DD-r2SCAN predicts that Ta at an interstitial site (Ta_i) in diamond cubic silicon (in its lowest form at each charge) has an Ω_rel at q = 0 of 6.5 Å3, a strain derivative of the formation energy in charge state 0 under tensile biaxial strain in the (001) plane of -51 meV/%, a strain sensitivity of the defect formation energy under [110] uniaxial tensile stress, signed minimum over orientations (q = 0) of -29 meV/% and a strain derivative of the defect formation energy for uniaxial stress along [110] (tensile strain positive), charge state 0, maximum over defect orientations of -19 meV/%.